{"compound": "single Ti atom on free-standing monolayer 1H-MoTe₂ with a single Mo vacancy", "system": "at the top of the penetration barrier", "method": "r2SCAN+rVV10", "remark": "the top is a crossing of two electronic states", "atom–sheet distance, measured from the sheet's mid-plane [angstrom]": 2.75, "atoms-in-molecules (AIM) charge on Ti [e]": 1.25, "Hirshfeld atomic spin moment, Ti [μ_B]": 1.20, "total spin moment M_tot [μ_B]": 2, "closest Ti–Te distance [angstrom]": 2.57, "E_def of the sheet [eV]": 0.89}
{"compound": "a-GaZnO (Ga:Zn = 2:1)", "system": "Ga atom (with a share of the trapped electrons; neighbours O at 1.88, 1.92 and 1.93 Å; nearest metal Ga at 2.57 Å; 1.58 Å from the defect) at an O vacancy (charge 0; the missing O was bonded to 3 Ga; nearest metals Ga at 1.6 Å, Ga at 1.7 Å, Ga at 2.4 Å, Ga at 2.8 Å and Zn at 3.1 Å)", "method": "LAK ΔSCF on r2SCAN geometries", "remark": "not checked against measurements; a learned potential made the glass; includes a lasting rearrangement of the glass", "Ga 2p BE shift vs. mean Ga BE of the defect-free film [eV]": -1.22}
{"compound": "vapor-phase ligand metathesis of HfI₄ with AlCl₃ giving HfClI₃ and AlCl₂I", "method": "CCSD(T)//ωB97X-D3(BJ)", "remark": "not checked against measurements", "ΔH of reaction at 298 K [kJ/mol]": 0.8}
{"compound": "a stack of WS2, MoS2 and WS2 (bottom to top) in AbA CaC AbA stacking", "system": "sites lettered from the bottom, anions in capitals, strained to a common lattice", "method": "rev-vdW-DF2", "remark": "not checked against measurements", "computed bandgap [eV]": 1.1}